First-principles data

1. LiRuBi2O6 in P2_1/c, monoclinic: PBEsol+DMFT (remark: not the ground state) maximum long-time d-shell magnetic moment in the paramagnetic phase 2.276 μ_B, largest instantaneous d-shell magnetic moment 2.600 μ_B
2. Mn4GeS8(001) slab in F-43m, cubic, 9.3 Å thick film: PBEsol+DMFT maximum long-time d-shell magnetic moment in the paramagnetic phase 3.725 μ_B, largest instantaneous d-shell magnetic moment 3.872 μ_B
3. Ti2MoCu in Fm-3m: PBEsol+DMFT maximum long-time d-shell magnetic moment in the paramagnetic phase 0.080 μ_B, largest instantaneous d-shell magnetic moment 1.705 μ_B, quasiparticle mass renormalization 1.134
4. Mn2GeBr6 in C2/m, monoclinic, tellurium dopant on a bromine site (Te_Br) (next to 2 Ge and 1 Mn), 1 of 24 replaced: PBEsol+DMFT maximum long-time d-shell magnetic moment in the paramagnetic phase 4.869 μ_B, largest instantaneous d-shell magnetic moment 4.882 μ_B
5. MnSn(10-11) slab in P6/mmm, hexagonal, 7.4 Å thick film: PBEsol+DMFT maximum long-time d-shell magnetic moment in the paramagnetic phase 3.729 μ_B, largest instantaneous d-shell magnetic moment 3.833 μ_B
6. MgCo3Al2, slab model of the (110) surface, thickness ~8 Å, Ga replacing the outermost Al atoms: PBEsol+DMFT maximum long-time d-shell magnetic moment in the paramagnetic phase 0.692 μ_B, largest instantaneous d-shell magnetic moment 1.456 μ_B, quasiparticle mass renormalization 1.958
7. Zr2PdAu in P4/mmm, tetragonal, neutral gold vacancy defect (Vac_Au), supercell size: 32 atoms: PBEsol+DMFT maximum long-time d-shell magnetic moment in the paramagnetic phase 0.000 μ_B, largest instantaneous d-shell magnetic moment 0.776 μ_B
8. indium monoantimonide (InSb) in Cmcm, orthorhombic, manganese dopant on an indium site (Mn_In) (site 1 of 2), 8.33% Mn substitution: PBEsol+DMFT maximum long-time d-shell magnetic moment in the paramagnetic phase 3.717 μ_B, largest instantaneous d-shell magnetic moment 3.779 μ_B
9. Fe8Ir(100) slab in I4/mmm, tetragonal, 8.5 Å thick film: PBEsol+DMFT maximum long-time d-shell magnetic moment in the paramagnetic phase 2.752 μ_B, largest instantaneous d-shell magnetic moment 2.914 μ_B
10. Mg4Co in C2/c, monoclinic, iron dopant on a cobalt site (Fe_Co), 1 of 6 replaced: PBEsol+DMFT maximum long-time d-shell magnetic moment in the paramagnetic phase 1.958 μ_B, largest instantaneous d-shell magnetic moment 2.276 μ_B
11. γ2-Cr5Al8: PBEsol+DMFT maximum long-time d-shell magnetic moment in the paramagnetic phase 1.008 μ_B, largest instantaneous d-shell magnetic moment 2.248 μ_B
12. SrNiSn2Ge in I4mm, tetragonal, neutral strontium vacancy defect (Vac_Sr), supercell size: 25 atoms: PBEsol+DMFT maximum long-time d-shell magnetic moment in the paramagnetic phase 0.031 μ_B, largest instantaneous d-shell magnetic moment 0.947 μ_B
13. Ni6ZnSn in P-6m2: PBEsol+DMFT maximum long-time d-shell magnetic moment in the paramagnetic phase 0.167 μ_B, largest instantaneous d-shell magnetic moment 0.987 μ_B
14. TiIrP in Pnma, orthorhombic: PBEsol+DMFT maximum long-time d-shell magnetic moment in the paramagnetic phase 0.075 μ_B, largest instantaneous d-shell magnetic moment 1.605 μ_B
15. YMn2B2(100) slab in I4/mmm, tetragonal, 5.1 Å thick film: PBEsol+DMFT maximum long-time d-shell magnetic moment in the paramagnetic phase 2.881 μ_B, largest instantaneous d-shell magnetic moment 3.199 μ_B
16. FeAl in Pm-3m, V substituting for Al, 1 in 16: PBEsol+DMFT maximum long-time d-shell magnetic moment in the paramagnetic phase 0.554 μ_B, largest instantaneous d-shell magnetic moment 1.766 μ_B